Computed values

compound	space group	case	theory	remark	result
α-cristobalite SiO2(101) with 4.9 Si-CH3 per nm²	-	band of the antisymmetric C-H stretch of CH3 bonded to Si (16 modes per cell), 1.6 nm² surface cell	rev-vdW-DF2	not checked against measurements	I$_{IR}$ per cell (E ⊥ surface) 1.3 km/mol
reaction Hdmap* → dmap* + H* on Ni-terminated δ-Ni2Si(100) (axes b < a < c)	-	Hdmap: 1-dimethylamino-2-propanol, dmap: 1-dimethylamino-2-propoxide	harmonic transition-state theory on RPBE//rev-vdW-DF2	-	log10 k$_{f}$(200 °C) in s⁻¹ 4.9; log10 k$_{f}$(300 °C) in s⁻¹ 6.3; log10 k$_{f}$(400 °C) in s⁻¹ 7.2; base-10 logarithm of the per-site reverse rate constant in s⁻¹ at 300 °C and unit coverages 4.0; log10 of the probability of reaction per surface impingement from the gas at 300 °C -9.6
polar Pca2₁ ZrO$_{2}$ containing Fe on 6.25% of cation sites together with compensating O-site vacancies on 1.56% of O sites	-	relaxed lattice parameters and positions (zero stress), one Zr$_{30}$Fe$_{2}$O$_{63}$ SQS, no configurational averaging	r2SCAN+rVV10	not checked against measurements	ε$_{∞}$ (mean) 5.14
gas-phase reaction In(acac) → In + acac	-	acac: acetylacetonato	a collision-limit estimate on PBE0-D3(BJ)	not checked against measurements; spin-orbit coupling is treated only roughly	log10 k$_{∞}$ (s⁻¹), upper bound, 200 °C -23.4; log10 k$_{∞}$ (s⁻¹), upper bound, 300 °C -16.3; log10 k$_{∞}$ (s⁻¹), upper bound, 400 °C -11.4
CH$_{3}$C(CH$_{2}$)NH$_{2}$_ads → CH$_{3}$C(CH)NH$_{2}$_ads + H_ads on silicon-terminated CoSi$_{2}$(111)	-	-	RPBE//rev-vdW-DF2	-	reaction barrier measured from the adsorbed reactant 0.69 eV; transition-state level on the energy profile, with the gas-phase reactant as zero 0.32 eV
β-Si$_{3}$N$_{4}$ (0001) with surface densities of 6.0 nm⁻² for NH$_{2}$ and 6.0 nm⁻² for NH	-	Ti atom (in C6H23HfN6Ti; bonded to 5 N) of the adsorbed product of the step Hf-N-H* + Ti(NMe2)4 → Hf-N-Ti(NMe2)3* + HNMe2 (earlier: HfCl4 binds at N-H and loses Cl as HCl, then NH3 replaces the grafted group's Cl with NH2, releasing HCl (three times)), adsorbate coverage of 0.67 per nm²	HSE06 ΔSCF on r2SCAN+rVV10 geometries	not checked against measurements; the product may have lower forms; less sure for a transition metal in a compound	core-level Ti 2p3/2 binding-energy shift (relative to Ti bonded to 4 N in gaseous Ti(NMe2)4) -1.51 eV
RuSi	Pm-3m	free-standing 0.78 nm diameter [110] nanowire, 16 atoms per repeat, as Ru8Si8	RPBE on rescaled r2SCAN geometries	this method missed its lab check on elements' work functions	workfunction ϕ 4.37 eV
reaction cyclo[CH(Si)CHCHCHCH]* → (Cp)* + Si* on Si-terminated C54-TiSi2(111)	-	-	optB88-vdW//rev-vdW-DF2	the same calculation in rev-vdW-DF2 missed its lab check; the surface itself rearranges	reaction barrier measured from the adsorbed reactant 0.23 eV